DFT results

Within HSE06-D3(BJ)//r2SCAN+rVV10, the reaction Si (adatom) + Ga (top layer) → Si (top layer) + Ga (adatom) (incorporation of an adatom) on clean GaN(11-20) (1.14 nm² cell) (remark: not checked against measurements) is found to have an energy change on incorporation (negative if favorable) of -2.15 eV.
the polar Pca2₁ phase of HfO2 with 6.25 cat.% Ti ((001) film at +1% biaxial strain, one quasi-random Hf30Ti2O64 cell, single domain, axis 1 the long one and 3 along the polarization as counted from fluorite) was studied in DFT (LDA) (remark: not checked against measurements), where its stiffness coefficient C11 equals 353 GPa, its stiffness coefficient C22 equals 399 GPa, its stiffness coefficient C33 equals 378 GPa, its stiffness coefficient C23 equals 122 GPa, its stiffness coefficient C13 equals 102 GPa and its stiffness coefficient C12 equals 126 GPa.
Within DFT-r2SCAN, a Zn atom (bonded to 4 O; 3.47 Å from the defect) at an O vacancy holding one H (charge +1; as H on metal; the missing O was bonded to 2 In and 1 Zn; nearest metals Zn at 1.8 Å, In at 2.0 Å, In at 2.3 Å, In at 3.3 Å and Zn at 3.5 Å) in amorphous In-Ga-Zn oxide (In:Ga:Zn = 2:1:3) (remark: such values missed their lab check; a learned potential made the glass) is found to have a zinc-67 quadrupolar coupling C_Q of -15.2 MHz and an EFG asymmetry parameter η of 0.64.
the loss of one H atom from adsorbed CH3CH(CH2)NCHCNC(CH2)CH2 to the Ni(111) surface, leaving CH3CH(CH)NCHCNC(CH2)CH2* and H* was studied in rev-vdW-DF2, where its breaking C-H bond distance at the TS equals 1.68 Å, its magnitude of the TS imaginary frequency with the slab atoms held fixed equals 842 1/cm, its net Bader charge of the adsorbate at the transition state equals -1.24 e and its zero-point energy contribution to the forward activation barrier equals -0.14 eV.
Within PBEsol + transition-state theory with r2SCAN vibrations, interstitial Si (Si(i)) in HfSi in #62 (remark: the same calculation in r2SCAN missed its lab check on diffusion in compounds) is found to have a log10 of the defect diffusion coefficient along the b axis in cm²/s at 300 °C of -16.6.
Within r2SCAN-D4//ωB97X-D3(BJ), fragmentation of a free MgS molecule into Mg⁺ + S⁻ by inelastic electron scattering (remark: not checked against measurements) is found to have a thermochemical onset at 0 K of 7.57 eV.
Within RPBE on rescaled r2SCAN geometries, a free-standing (001) slab, 0.59 nm thick, of NbAs in #109 (4 atomic layers, unlike faces with the top one Nb-terminated, with 8.3 F atoms/nm² adsorbed in an ordered layer on the top face, 300 K, current along the more conductive in-plane <100> axis) (remark: not checked against measurements; functionals differ widely on its moments) is found to have a ballistic conductance normalised to width of 5.42 G₀/nm, a ballistic conductance per unit area of 0.708 ×10¹⁵ S/m², a ratio of ballistic conductance per cross-sectional area to that of the bulk of 13.2, a conductivity relative to bulk at the same constant relaxation time of 10.5 and a G_bal/G_bal,clean along the same crystal direction of 1.97.
Within transition-state theory on rev-vdW-DF2//r2SCAN+rVV10, Mo(CO)6 adsorbed on a full inhibitor layer of CF3COOH (bound by CF3COOH + NH2* → C2O2F3* + NH3; 3.4 per nm²), less one molecule per cell, on amorphous Si3N4 with 4.3 NH2 and 4.3 NH per nm² (1.16 nm² cell) (remark: not checked against measurements; one patch of a glass that a learned potential made; the slab has a lower form; with estimated vibrations) is found to have a k_B T² d ln k_des/dT for molecular desorption at 250 °C of 0.41 eV, a log10(k_des/s⁻¹) for molecular desorption at 150 °C of 11.5, a log10(k_des/s⁻¹) for molecular desorption at 250 °C of 12.4 and a log10(k_des/s⁻¹) for molecular desorption at 350 °C of 13.1.
the homogeneous gas-phase protolytic reaction between PtCl2(CO)2 and HI producing PtClI(CO)2 and HCl was studied in ωB97X-D3(BJ), where its Pt-I distance (new bond, first product) equals 2.57 Å, its Pt–I Mayer bond order in the first product (new bond) equals 0.82, its q_Hirshfeld(Pt) in product 1 equals 0.28 e, its new H–Cl bond length in the second product equals 1.28 Å and its H–Cl Mayer bond order in the second product (new bond) equals 0.99.
lanthanum-doped tetragonal Hf0.5Zr0.5O2 (space group P42/nmc) with La on 6.25% of its cation sites and compensating vacancies on 1.56% of its O sites (clamped to the polar phase's (111) plane at +1% biaxial strain, in its own lowest orientation, one quasi-random Hf15Zr15La2O63 cell) was studied in HSE06 on r2SCAN+rVV10 geometries (remark: not checked against measurements; the tetragonal cell is distorted, and is tetragonal only on average), where its HOMO offset relative to the polar Pca2_1 film, with levels aligned at the anions equals -0.01 eV and its CBM position referenced to the CBM of the polar Pca21 film, using anion alignment equals 0.55 eV.
Within harmonic transition-state theory on optB88-vdW//rev-vdW-DF2, the reaction SiH2Br2* → SiH2Br* + Br* on Si-terminated NbSi2(10-12) (remark: the same calculation in rev-vdW-DF2 missed its lab check on barriers; it probably has a faster way to split) is found to have a log₁₀ of the forward rate constant k_f (s⁻¹) at 200 °C of 10.8, a log₁₀ of the forward rate constant k_f (s⁻¹) at 300 °C of 11.1, a log₁₀ of the forward rate constant k_f (s⁻¹) at 400 °C of 11.3, a log10 of the reverse rate constant in s⁻¹ at 300 °C, per site at unit coverages of 4.5 and a log10 of the reaction probability per incident gas molecule at 300 °C of 0.0.
Within r2SCAN with HSE06 band edges + a hydrogenic model with r2SCAN's band mass, a H interstitial (H(i)) in beta-MoSi2 in #180 (in the growth that favours it most, with chemical potentials relative to the elements of -0.71 eV for H) (remark: an unsure finite-size correction; not checked against measurements) is found to have a defect formation energy at the valence band maximum (q = 0) of 2.83 eV.
Within DFT-HSE06, the oxygen vacancy (V_O) after addition of H and F, in the interfacial region of amorphous SiO2 on amorphous InGaZnO4 (model 2) (0.4 Å into the amorphous SiO2 from interface 1) (remark: one site in one model; shallow levels aren't counted; includes a wider rearrangement of the stack; its depth differs with its charge) is found to have a q for E_VBM ≤ E_F ≤ E_CBM in a-InGaZnO4 of 2 e.
Within DFT-r2SCAN, L21 AlZrCu2 (remark: not checked against measurements) is found to have a λ of 0.383, a transport e-ph coupling strength λ_tr of 0.453 and a logarithmically averaged phonon energy ħω_log of 12.3 meV.
Within transition-state theory on PBEsol with r2SCAN+rVV10's prefactor, a single adatom of Mo on the Ru(0001) substrate capped with one pseudomorphic Re layer (remark: not checked against measurements; the added element's arrangement is assumed) is found to have a single-path hopping rate in the most favorable direction at 25 °C of 8800 s⁻¹, a single-path hopping rate in the most favorable direction at 100 °C of 450000 s⁻¹, a single-path hopping rate in the most favorable direction at 250 °C of 4.1e+07 s⁻¹ and a single-path hopping rate in the most favorable direction at 400 °C of 5e+08 s⁻¹.
the gas-phase dissociation SnF4(thf) → SnF4 + THF (thf: tetrahydrofuran) was studied in PBE0-D3(BJ)//ωB97X-D3(BJ) (remark: not checked against measurements), where its BDE at 0 K equals 0.99 eV.